Calculations on a neutral O vacancy in ZrNb3O6 (space group R-3) (site 18f at 0.02 0.2 0.67, O-rich) with r2SCAN yield an energy of formation of 6.21 eV.
Calculations on O8ScTe2V (space group P21/c, No. 14) with r2SCAN+rVV10 yield a computed lowest direct bandgap of 3.01 eV and a computed band gap including spin-orbit coupling of 3.00 eV.